uncovered (111) face of CoSi₂ with a terminal silicon–cobalt–silicon trilayer, N atom (bonded to 2 C and Si) of intact adsorbed SiH(NMe2)3, surface coverage 0.91 nm⁻² by r2SCAN+rVV10 (remark: at best metastable, as a reacted form is lower) => shortest bond length N-C 1.45 Å, longest bond length N-C 1.46 Å, bond length N-Si 1.71 Å, height above the adsorbate-free surface's top heavy atom 4.4 Å